anti-Ruddlesden-Popper Ba₄Sb₂O
functional: GGA-PBE
heat of formation: -1.55 eV/atom